Simulation summary

Task: estimate the rev-vdW-DF2 result for Cp adsorbed on Al-terminated γ-TiAl(110) (remark: this method missed its lab check).
Answer: formation energy w.r.t. CH4(g) + H2(g) 5.32 eV

Q: What does RPBE ΔSCF on r²SCAN+rVV10 geometries give for a surface Ti atom (bonded to 3 O, and to O and C of the adsorbate; 0.7 Å above the adsorbate-free surface's top heavy atom) beside intact adsorbed benzaldehyde on (111) face of TiN with a full O adlayer, one-third H-capped, occupying the positions of the missing next N layer (adsorption density 1.08 nm⁻²) (remark: its lab check passed, but had no case like this; an idealized termination; a bond of the surface opens)?
A: The Ti 2p3/2 core-level shift with respect to the substrate line is 0.58 eV.

Task: estimate the DFT (r2SCAN) result for substitutional copper on an ruthenium site in a-Ru50Ti50 (unweighted average over sites) (remark: a learned potential made the glass).
Answer: QB(Cu) -0.71 e, Bader region volume of the Cu atom 15.3 Å^3, local magnetic moment of Cu 0.0 μB and minimum interatomic distance to Cu 2.53 Å

Q: What does DFT (PBEsol) give for the band of the bend of SiH bonded to Ge and two Si (mixed with the bend of SiH bonded to three Si; 2 modes per cell) at the reacting site after the step SiH2Cl2(g) → SiHCl2* + H* (at two bonded surface atoms (bare Ge and bare Ge)) on otherwise H-covered Si(110) (1.3 nm² cell) (remark: not checked against measurements; the product may have lower forms)?
A: The IR intensity per cell from the dynamic dipole normal to the surface is 0.8 km/mol.

Task: estimate the rev-vdW-DF2 result for a bilayer of α-In2Se3-type Ga2Se3 (fourfold side down) midway between AbBcA BaAcB and AbBcA CbBaC stacking (stacking listed bottom to top, anions in uppercase) (remark: not checked against measurements; rough, as the gap is nearly or fully closed; sensitive to the choice of valence shells).
Answer: energy relative to AbBcA BaAcB stacking 16.67 meV per unit cell and perpendicular distance between facing atomic planes of neighbouring layers 3.284 Å

Q: What does LAK give for O_i in a supercell of amorphous HfO2 between Ti3AlC(001) electrode slabs (N = 7.2×10¹³ cm⁻², inside the electrode at 4.0 Å from interface 1) (remark: one site in one model; not checked against measurements)?
A: The E_form (EF = electrode Fermi level, μ referenced to molecular O2) is -4.06 eV.

Task: estimate the transition-state theory on rev-vdW-DF2//r²SCAN+rVV10 result for bis(ethylcyclopentadienyl)ruthenium adsorbed on 4H-SiC(0001), with one H on each top Si atom (0.98 nm² cell) (remark: not checked against measurements; crowded by its periodic images; on the hexagonally stacked one of this polytype's two terraces).
Answer: Arrhenius parameter Ea of molecular desorption at 250 °C 0.52 eV, lg(k_des/s⁻¹), molecular desorption, T = 150 °C 10.5, lg(k_des/s⁻¹), molecular desorption, T = 250 °C 11.8, lg(k_des/s⁻¹), molecular desorption, T = 350 °C 12.6 and lg(k_des/s⁻¹), molecular desorption, T = 450 °C 13.1

Q: What does transition-state theory on ωB97M-V//r²SCAN+rVV10 give for the ligand transfer F* + Hacac → acac* + HF, which hands acac to a top Hf atom (originally bonded to 6 F) on amorphous HfF4 (in-plane supercell area: 1.39 nm2) (remark: r2SCAN+rVV10 missed its lab check on barriers; a higher saddle may lie on the way; one site of one small amorphous model; the products lie above the transition state)?
A: The log10 k_ads→TS (s⁻¹) at 150 °C, adsorbed state as reactant is 4.0, the log10 k_ads→TS (s⁻¹) at 250 °C, adsorbed state as reactant is 5.6 and the log10 k_ads→TS (s⁻¹) at 350 °C, adsorbed state as reactant is 6.7.

Task: estimate the RPBE-D3//r²SCAN+rVV10 result for pyridine adsorbed on bare Ge(100), with buckled dimers (p(2×2)) (adsorbed without dissociation, 0.78/nm²) (remark: the same calculation in r2SCAN+rVV10 missed its lab check).
Answer: E_ads (negative for stable adsorption) -1.13 eV

Q: What does DD-PBE0 on HSE06 geometries give for germanium at the silicon position next to nitrogen at the oxygen position (Ge_Si–N_O) in α-quartz SiO2 (charge 0, spin 1/2, about C1 symmetry, nucleus: N with 1 Si at 1.71 Å and 1 Ge at 1.80 Å, part of the defect and with the most spin)?
A: The isotropic ¹⁴N hfcc is 28.9 MHz, the axial part b of the ¹⁴N hyperfine interaction (A∥ = a_iso + 2b) is 41.2 MHz, the ¹⁴N nuclear quadrupole coupling constant is 5.27 MHz and the net spin within the atom's Voronoi cell is 0.921 electrons.

Task: estimate the optB88-vdW//rev-vdW-DF2 result for CHC* → CH* + C* on I/Ru(0001) (I precoverage = 5.9 nm⁻²) (periodic surface cell of 1.02 square nanometres) (remark: not checked against measurements).
Answer: ΔrE for separately adsorbed species -0.30 eV

Q: What does HSE06 on r²SCAN geometries give for an In atom (bonded to 5 O; 2.76 Å from the defect) at interstitial H (charge +1; as a hydroxyl; nearest metals Zn at 2.3 Å, Zn at 2.5 Å, In at 2.5 Å, In at 2.6 Å and In at 2.8 Å) in amorphous InGaZnO4 (remark: such values missed their lab check, which had only other elements; a learned potential made the glass; the sign means little, as η is near 1)?
A: The quadrupole coupling constant C_Q of ¹¹⁵In is 252 MHz.

Q: What does rev-vdW-DF2 give for the surface reaction CH3CH2C(O)CHCHCHCH_ads → CH3CHC(O)CHCHCHCH_ads + H_ads on single-crystal Rh(111) (remark: not checked against measurements)?
A: The ΔrE for separately adsorbed species is -0.42 eV.

Task: estimate the ωB97X-D3(BJ) result for gaseous GeMeF3⁻ (doublet, anion of: trifluoro(methyl)germane).
Answer: max. bond angle F-Ge-F 164 deg

Q: What does ωB97M-V//r²SCAN+rVV10 give for HBr adsorbed on hydroxylated m-HfO2(001), 7.6 bridging OH nm⁻² (adsorbed without dissociation, 0.95/nm²) (remark: not checked against measurements; at best metastable, as a reacted form is lower in r2SCAN+rVV10)?
A: The E_ads (negative for stable adsorption) is -0.36 eV.

Task: estimate the PBE0-D3(BJ) result for the gas-phase reaction Al(NMe2) → Al + NMe2 (remark: not checked against measurements).
Answer: bond dissociation enthalpy (BDE) at 298 K 353.7 kJ/mol and reaction entropy at a temperature of 298 K and a pressure of 1 bar 140 J/(mol K)

Task: estimate the ωB97M-V//ωB97X-D3(BJ) result for the gas-phase dissociation InMe2(NSi2H6)⁺ → InMe2 + NSi2H6⁺ (rearranged) (remark: not checked against measurements).
Answer: 0 K dissociation energy 1.21 eV

Q: What does r²SCAN-D4/SMD//B3LYP-D4 give for the Si–N bond-breaking reaction between H3PO4 and Si(NH2)2-NH in the Si3N4 model ring Si(NH2)2NH(SiH2NH) under aqueous conditions (explicit solvation by 3 further H2O, 1 mol dm⁻³ etchant, by an associative mechanism) (remark: this method missed its lab check)?
A: The Gibbs energy change ΔG for forming the prereaction complex from the separated reactants at 25 °C is -10.7 kJ/mol, the Gibbs energy of activation Δ‡G for TS1 measured from the isolated reactants (formation of the Si-O bond, 25 °C) is 4.4 kJ/mol, the Gibbs energy change from the separated reactants to the first intermediate (adduct) at 25 °C is -48.0 kJ/mol, the Gibbs free energy change from the separated reactants to the second intermediate, an adduct, at 25 °C is -99.0 kJ/mol, the G_rel of the 3rd TS (Si-N bond-breaking step, T = 25 °C, zero at isolated reactants) is -94.0 kJ/mol and the product-complex free energy at 25 °C, referenced to the free reactants is -173.2 kJ/mol.

Task: estimate the DFT (r2SCAN) result for an arsenic–gallium divacancy (v_As–v_Ga) in ZB GaAs (lowest-energy structure taken separately for each charge).
Answer: relaxation volume at charge -2, Fermi level at the top of the valence band -24.9 Å^3, V_rel (q = -2, EF = CBM) -60.4 Å^3, minimum dE_f/dε over defect orientations for biaxial tensile strain in the (001) plane, q = -2, EF at the VBM 97 meV/%, largest (most positive) strain derivative of the formation energy among defect orientations, (001) biaxial tension, charge state -2, Fermi level at the valence band maximum 193 meV/%, strain sensitivity of the defect formation energy under [110] uniaxial tensile stress, signed minimum over orientations (q = -2, Fermi level at VBM) 42 meV/% and upper limit over orientations of the formation energy vs. tensile strain slope, uniaxial stress along [110], charge -2, Fermi energy at the valence band edge 145 meV/%

Task: estimate the scalar-relativistic LDA result for an isolated system of one neutral rhodium atom and one neutral platinum atom (lowest potential curve found, separated-atom asymptote set to zero) (remark: not checked against measurements; lacks spin-orbit coupling, which matters here).
Answer: interatomic potential at 1.1 Å 152.1 eV, interatomic potential at 1.2 Å 93.40 eV, interatomic potential at 1.3 Å 56.96 eV, interatomic potential at 1.4 Å 33.35 eV, interatomic potential at 1.5 Å 18.36 eV and interatomic potential at 1.6 Å 8.937 eV

Q: What does HSE06+rVV10 on r²SCAN+rVV10 geometries give for single Y atom on freestanding monolayer h-BN with one N vacancy (remark: the same calculation in r2SCAN+rVV10 missed its lab check)?
A: The maximum binding energy over all sites, relative to the free atom (positive = bound) is 2.44 eV and the energy at the most stable site relative to an adatom on the pristine sheet is -1.92 eV.

Q: What does r²SCAN + T-matrix and Boltzmann transport give for La on Mg's site in MgO [Fm-3m] (charge +1, no free-carrier scattering) (remark: this method missed its lab check on dopants that give free carriers; the defect's scattering is probably a little low)?
A: The 300 K lattice thermal conductivity at a defect density of 1E17 cm-3 is 53.7 W/m·K, the phonon thermal conductivity at 300 K and a defect density of 1 × 10¹⁸ cm⁻³ is 53.2 W/m·K, the lattice thermal conductivity at 300 K for a defect concentration of 1 × 10¹⁹ cm⁻³ is 49.6 W/m·K, the κph (T = 300 K, N_def = 1 × 10²⁰ cm⁻³) is 34.1 W/m·K and the 300 K lattice thermal conductivity at a defect density of 1E21 cm-3 is 13.2 W/m·K.

Q: What does vdW-DF2 give for OH adsorbate on a clean NiAl(110) substrate (adsorbed without dissociation, 1.08/nm²) (remark: the same calculation in r2SCAN+rVV10 missed its lab check)?
A: The E_ads (negative for stable adsorption) is -3.53 eV.

Q: What does r²SCAN-D4//ωB97X-D3(BJ) give for gaseous AlMeCl2 (name: dichloro(methyl)aluminium) (remark: this method's mean absolute error is over its lab check's limit)?
A: The ionisation energy (vertical) is 10.67 eV.